First-principles data

* amorphous La2Si2O7, one Kr atom: rev-vdW-DF2 on r2SCAN+rVV10 geometries (remark: not checked against measurements; a learned potential made the glass; in some cells a lower path may be missing, or the top is approximate, as no saddle converged, or what the saddle joins is unconfirmed, or one of the path's saddles is unconfirmed, so the barrier may be too low, or the energy may include a settling of the glass, or the gas only turns or shifts at the saddle, or counted from a lower form of the glass) energy barrier for diffusion along the easiest path through the glass (highest point minus lowest-energy site, median of 5 supercells) 2.87 eV
* ZnSnO$_{3}$ in the amorphous state, one Ne atom, at one cell's bottleneck, in a ring of 4 Sn, 1 Zn and 5 O atoms, centred 1.63 Å from the nearest atom of the undisturbed glass, closest contact Ne to O 2.20 Å: rev-vdW-DF2 on r2SCAN+rVV10 geometries (remark: not checked against measurements; a learned potential made the glass; the energy may include a settling of the glass; a lower site may be missing) activation energy for diffusion, from the most stable site to the top of the easiest path through the glass 1.40 eV